DFT results

crystal  space group  case  method  remark  result
La4InCl5  P-1  substitutional Se on the Cl site (Se_{Cl}) (site 2 of 3), site fraction 1/20  DFT (PBEsol)  -  substitutional energy 0.07 eV
UFe2CSi  Cmcm  Ge substituting for Si, 16.7% Ge  DFT (PBEsol)  -  DOS within ~0.4 eV of EF 1.329 states/eV per atom; degree of spin polarisation around EF 18.40 %; net spin magnetization integrated over the cell 4.776 Bohr magnetons; largest single-site spin moment (m_max) 0.724 Bohr magnetons
MgGa12  Im-3  neutral missing Mg atom (v_{Mg}), supercell size: 52 atoms  r2SCAN meta-GGA  -  DOS within ~0.4 eV of EF 0.335 states/eV per atom
Mg3Ni5O8  R-3m  substitutional Pd on the Ni site (Pd_{Ni}) (site 1 of 3), site fraction 1/10  r²SCAN+rVV10  not the ground state; doubtful: the cells may be in different spin or electronic states, so their differences needn't come from the stated change  substitutional energy 1.95 eV
Lu2ScAlO6  C2/m  substitutional Y on the Sc site (Y_{Sc}), site fraction 1/4  DFT (PBEsol)  -  substitutional energy 1.02 eV
YAsTe  P4/nmm  neutral missing As atom (v_{As}), 48-atom supercell, elemental reference states  vdW-DF3-opt2  doubtful: it includes the strain energy of another functional's geometry  formation energy E_f 1.33 eV
MgVO3  Cmcm  (010) surface, 15.2 Å thick  r²SCAN+rVV10  -  total magnetic moment per atom 0.20 Bohr magnetons per atom
La2Pt3As  Fmmm  substitutional P on the As site (P_{As}), site fraction 1/6  DFT (PBEsol)  -  substitutional energy -0.46 eV